Computed values

formula & case & functional & remark & energy relative to AbC AbA stacking [meV per unit cell] & van der Waals gap (distance between facing atomic planes) [Å] & potential step (top vacuum minus bottom vacuum) [mV] \\
\hline
parallel bilayer of H-WTe2 on PtS2 with its upper layer shifted 7/12 of the cell's long diagonal from AbC CaC stacking & sites lettered from the bottom, anions in capitals, strained to a common lattice, AbC AbA is at 1/3 & r2SCAN+rVV10 & not checked against measurements & -4.34 & 3.323 & 288.0 \\